First-principles data

r²SCAN+rVV10 predicts that the etch step (*NH)(*O)2SiF + HF(g) + H2O(g) → (*O)2SiF2···*NH2 + H2O(g) (HF adding across the Si-N back bond, with H2O as the proton's relay; NH in place of one of the site's O neighbours) on α-cristobalite SiO₂(101) with a single-silanol density of 4.9 × 10^14 cm⁻² (surface unit cell of 1.63 nm²) has a QTAIM charge of the reacting Si atom in the transition state of 3.35 e, a QTAIM charge of the reacting N atom in the transition state of -1.91 e, a QTAIM charge of the reacting F atom in the transition state of -0.85 e and a QTAIM charge of the reacting O atom in the transition state of -1.22 e.